Task: estimate the DFT (r2SCAN) result for tetragonal ordered Ge$_{0.75}$Si$_{0.25}$ [No. 115].
Answer: energy above hull 8 meV/atom, cohesive energy 4.07 eV/atom and density 4.63 g/cm³

Q: What does DFT (r2SCAN) give for Sc4Ni3Cu [P4/mmm]?
A: The colour CIELAB (L*) is 64, the colour CIELAB (a*) is 5, the colour CIELAB (b*) is -2 and the colour CIELAB (C*) is 5.

Task: estimate the r2SCAN+rVV10 result for monoclinic NbVTe$_{4}$ [No. 10].
Answer: states at the Fermi level 0.29 per eV per atom

Experimentally, In2Se3 (hexagonal) has a density of 5.8 g/cm³ (298 K). Experimentally, In2Se3 (phase not stated) has a cohesive energy of 3.05 eV per atom (heats of formation).
Q: What does r2SCAN+rVV10 give for monoclinic indium sesquiselenide (In$_{2}$Se$_{3}$) [No. 12]?
A: The energy above hull is 22 meV/atom, the cohesive energy is 3.33 eV/atom and the density is 5.95 g/cm³.

Q: What does hybrid DFT (HSE06) give for orthorhombic GaRhSe$_{3}$ [No. 62]?
A: The calculated band gap is 2.05 eV.

Q: What does DFT (r2SCAN) give for monoclinic Ba$_{2}$Ag$_{2}$In [No. 12]?
A: The reflectance (450 nm) is 50 %, the reflectance (550 nm) is 57 %, the reflectance (633 nm) is 55 % and the reflectance (650 nm) is 57 %.

Q: What does DFT (r2SCAN) give for Sr2Ir4Sn3Sb [P-4m2]?
A: The interband ε2 (3 eV) is 9.0 and the interband ε2 (5 eV) is 6.5.

Q: What does r2SCAN+rVV10 give for tetragonal iron diindium tetrasulfide (FeIn$_{2}$S$_{4}$) [No. 121]?
A: The electron mass (in the ab plane) is 0.47 m_e and the electron mass (along c) is 0.37 m_e.